DFT results

Calculations on Zn incorporated on the Al sublattice paired with an Al vacancy in wurtzite AlN in No. 186 (charge 0, spin 1, about Cs symmetry, nucleus: Al with 4 N at 1.85 to 1.90 Å, 4.66 Å from the atom with the most spin, mean of 2 alike) with HSE (remark: the ground state is unsure; may be spin-contaminated) yield a quadrupole coupling eQVzz/h of ²⁷Al of 3.07 MHz, a field-gradient asymmetry η of 0.87, a net spin on the atom (in its Voronoi cell) of -0.004 electrons, a net s spin on the atom (in its PAW sphere) of 0.003 electrons, a net p spin on the atom (in its PAW sphere) of 0.005 electrons and a net d spin on the atom (in its PAW sphere) of -0.005 electrons.